Computed values

## monoclinic Hf2ZrSe5S (space group Cm)
r2SCAN results
ΔE_f: -1.53 eV atom⁻¹